DFT results

Calculations on pyrite-type ZnO2 with DFT (r2SCAN) yield a net magnetic moment μ of 0.0 μB/atom.
Calculations on Co4H (I4/mmm) with DFT (r2SCAN) yield a net magnetic moment μ of 1.4 μB/atom.
With r²SCAN+D4, we obtain for PNH3F (P21/c) a net magnetic moment μ of 0.0 μB/atom.
Calculations on Li2SnBr6 (R-3, no. 148) with r²SCAN+rVV10 yield a net magnetic moment μ of 0.0 μB/atom.